TPSS predicts that ordered Sc0.5Al0.5N (No. 160) (at 3 GPa) has a volume of 12.4 Å³/atom.